crystal	symmetry	theory	result
Ta7Mo2In	P4/nmm	r²SCAN+rVV10	volume 17.9 A^3/atom
Ba1 Na1 Sb1	Pnma, #62	r²SCAN+rVV10	calculated density 4.52 g cm⁻³; energy above the convex hull of competing phases -77 meV atom⁻¹; cohesive energy E_c 3.12 eV per atom